Formula	Case	Theory	Remark	¹⁷O quadrupole coupling C_Q (eQV_zz/h) [MHz]
a-InGaZnO4 (cooling rate 270 K/ps)	O atom (bonded to 1 Ga and 3 Zn; 3.23 Å from the defect) at an O vacancy (charge 0; the missing O was bonded to 2 In and 2 Zn; nearest metals In at 1.4 Å, Zn at 2.0 Å, Zn at 2.0 Å, Zn at 3.3 Å and Ga at 3.3 Å)	HSE06 on r2SCAN geometries	such values missed their lab check; a learned potential made the glass; the structure isn't a minimum in HSE06; includes a lasting rearrangement of the glass	-3.49